First-principles data

formula  case  theory  remark  relative energy ΔE of the reactant complex (free gas + empty glass = 0) [eV]
amorphous organosilicate dielectric (SiCOH) with a CH2 bridge fraction of 0.25 (model composition Si32C16O48H32)  reaction Si-O + CH3OH → Si-OCH3 + H-O of one molecule with one Si-O bond, at one 1.64 Å bond picked for a low product, with the attacked Si bonded to 3 O and 1 C, and the leaving O to 2 Si at an angle of 135° to the bond  PBE0-D3(BJ) on r²SCAN+rVV10 geometries  not checked against measurements; the glass is a bond-switching model  -0.43
amorphous SiOCN with 11% H (modelled as Si40O40N18C10H14)  reaction Si-O + CH3OH → Si-OCH3 + H-O of one molecule with one Si-O bond, at one 1.62 Å bond picked as typical, with the attacked Si bonded to 2 O and 2 N, and the leaving O to 2 Si at an angle of 130° to the bond  PBE0-D3(BJ) on r²SCAN+rVV10 geometries  not checked against measurements; the glass is a bond-switching model  -0.18
amorphous HfSiO4  reaction Hf-O + CH3OH → Hf-OCH3 + H-O of one molecule with one Hf-O bond, at one 2.19 Å bond picked as typical, with the attacked Hf bonded to 7 O, and the leaving O to 1 Si and 2 Hf at angles of 87° and 136° to the bond  PBE0-D3(BJ) on r²SCAN+rVV10 geometries  not checked against measurements; a learned potential made the glass; other bonds change too; the search is unsure in glasses with a metal  -1.02
glassy SiO_x at x = 1.75 (Si40O70 structural model)  reaction Si-O + HBr → Si-Br + H-O of one molecule with one Si-O bond, at one 1.65 Å bond picked for a low transition state, with the attacked Si bonded to 3 O and 1 Si, and the leaving O to 2 Si at an angle of 135° to the bond  r²SCAN on r²SCAN+rVV10 geometries  not checked against measurements; the glass is a bond-switching model  0.16
amorphous hydrogenated silicon with 10 at.% hydrogen content (simulated as H12Si108)  reaction Si-Si + CH3OH → Si-OCH3 + H-Si of one molecule with one Si-Si bond, at one 2.45 Å bond picked for a low transition state, with the attacked Si bonded to 1 H and 3 Si, and the leaving Si to 4 Si at angles of 109°, 119° and 122° to the bond  r²SCAN on r²SCAN+rVV10 geometries  not checked against measurements; a learned potential made the glass; some cells of the glass have a lower form  -0.16
H-free amorphous silicon oxycarbide with 9 at.% C (Si42C10O64 model)  reaction Si-O + CH3OH → Si-OCH3 + H-O of one molecule with one Si-O bond, at one 1.63 Å bond picked as typical, with the attacked Si bonded to 4 O, and the leaving O to 2 Si at an angle of 134° to the bond  PBE0-D3(BJ) on r²SCAN+rVV10 geometries  not checked against measurements; the glass is a bond-switching model  -0.59